Simulation summary

Compound & System & Method & Remark & Net spin on the atom (in its Voronoi cell) [electrons] \\
\hline
m-HfO$_{2}$ & nearest-neighbor C$_\text{O}$–Ta$_\text{Hf}$ pair, charge 0, spin 1/2, on the O site with 4 Hf at a mean 2.20 Å, about C1 symmetry, nucleus: Hf with 6 O at 2.03 to 2.29 Å and 1 C at 2.25 Å, 2.25 Å from the atom with the most spin & r2SCAN on HSE06 geometries & this charge is never the stable one & 0.022 \\